Within r²SCAN+rVV10, a free-standing 2D crystal of monoclinic ReOF₂ (No. 12) (2 ML) is found to have a cleaving energy of 0.3 J m-2.